First-principles data

fresnoite-type V<sub>3</sub>K<sub>2</sub>O<sub>8</sub> by r2SCAN+U -> incompressibility 42 GPa
tetragonal scandium iron silicide Sc<sub>4</sub>FeSi [No. 97] by DFT (r2SCAN) -> incompressibility 76 GPa
cubic Mn-Al compound Mn<sub>2</sub>Al [No. 227] by DFT (PBEsol) -> incompressibility 220 GPa
Rb2K2TiSiF12 [P-3m1] by DFT (r2SCAN) -> incompressibility 31 GPa